TlGeF$_3$ [No. 1] | r²SCAN+rVV10 | ΔE$_f$ -2.13 eV/atom
Li$_2$Ti$_4$O$_9$ (lithium titanium oxide) [No. 165] | HSE06 | calculated smallest direct gap 4.73 eV
Bi$_2$Te (bismuth telluride) [No. 164] | Boltzmann equation in r²SCAN+rVV10 (remark: without scattering by electrons) | ratio of maximum to minimum directional lattice thermal conductivity at room temperature from the Boltzmann transport equation with the r2SCAN functional 2.94 | minimum over directions of the lattice thermal conductivity (LTC) at room temperature using r²SCAN with a dispersion correction 0.687 W m-1 K-1 | average κ$_L$ at room temperature (BTE, r2SCAN) 1.58 W m-1 K-1
AgZnGaS3 [C2221], temperature: 600, bands: hse06, carriers: holes, doping: 19 | perturbation theory (r²SCAN) | AMSET input high-frequency relative permittivity 6.0
BaSi$_6$N$_8$ [No. 44], (110) slab | r2SCAN (remark: may be polar) | surface energy σ 2.51 J m-2
HgZn$_4$S$_5$ (mercury zinc sulfide) [No. 160] | r²SCAN+rVV10 | mass per unit volume 5.05 g/cm^3 | energy above the lowest-energy combination of other phases 30 meV/atom | crystal binding energy relative to isolated atoms 3.08 eV/atom
Ta$_2$Se$_3$ (tantalum selenide) [No. 11] | r2SCAN | net spin moment 0.00 μ_B/atom
Mn$_3$Al$_2$Ge (manganese aluminum germanide) [No. 12] | r2SCAN | shear modulus G 78 GPa | modulus of elasticity in tension 188 GPa
C$_4$N$_6$ [No. 64] | r2SCAN | shear modulus G 4 GPa | modulus of elasticity in tension 9 GPa
Zn4TeSe3 [R3m] | r²SCAN's bands fitted to HSE06's (with spin-orbit coupling) | E$_g$ of the adopted band structure in HSE06 with spin-orbit interaction 1.24 eV
HoRh$_2$Ge$_2$ (holmium rhodium germanide) [No. 139], (103) slab | r2SCAN | workfunction 4.39 eV
BaGdCl5 [C2/c] | r²SCAN+rVV10 (remark: the magnetic order is undecided) | net spin moment 1.00 μ_B/atom